At the AM05 level, neutral antisite Al on the Co sublattice (Al_Co) in Al5CoY (space group P4/mmm) (28-atom cell, from the pure elements) (remark: doubtful: it includes the strain energy of another functional's geometry) shows an energy of formation of 2.5 eV.
According to HSE06, a substitutional Co impurity at the Ni site (Co_Ni) (site 1 of 4) in Ni8Sc3Mg (space group Cm) (1 in 24) has a near-EF spin polarization of -22.24 % and a maximum local spin moment of 1.928 Bohr magnetons.